Simulation summary

Cs$_2$Ag$_3$Br$_5$ (cesium silver bromide) (space group C2/m)
functional: r2SCAN+rVV10 shifted to the HSE06 gap
n(589 nm) at 13° from c: 1.95
index of refraction for b-polarized light (589 nm): 1.96
principal refractive index at 589 nm (35° from a): 1.97